According to AMSET without the carriers' screening of phonons (r2SCAN's bands fitted to HSE06's, with spin-orbit coupling), the yttrium gold telluride YAuTe₂ (P-42₁m) (temperature: 600, bands: hse06, carriers: holes, doping: 19) has an AMSET thermopower at 600 K for 10¹⁹ cm⁻³ hole doping of 223 uV/K, a maximum p-type power factor at 600 K from AMSET of 9.2 μW/(cm K²), a peak thermoelectric power factor (PF) for holes along the most favorable axis calculated with AMSET at 600 K of 10.2 μW/(cm K²), an AMSET p-type PF_best/PF_worst at 600 K and the optimal doping for the best axis of 1.3 and a peak p-type ZT at 600 K with an assumed lattice thermal conductivity of 0.26.

At the an independent-particle absorption spectrum (r2SCAN, shifted to HSE06's gap) level, Ga₅As₅H₅I₂BrCl₂ (Pmn2₁) shows a theoretical blueshift of the optical absorption onset from the electronic band gap of 0.25 eV, a birefringence (λ = 589 nm) of 0.330 and a real refractive index (589 nm) of 2.50.

At the r2SCAN+rVV10 level, the gallium aluminum nitride GaAl₃N₄ (P3m1) shows a bulk modulus of 210 GPa.

At the HSE06 level, the cesium cadmium tin selenide Cs₂Cd₅SnSe₈ (C2/c) shows a theoretical Eg^dir of 1.90 eV.